PtNi2Zn in I-4m2 / MACE-MPA-0 (machine-learned potential) / volume per atom: 12.8 Å^3/atom
ordered Hf₀.₅Ti₀.₅Si in Pmn2₁ / GGA-PBEsol / electron-phonon resistivity at 300 K: 21.2 μΩ-cm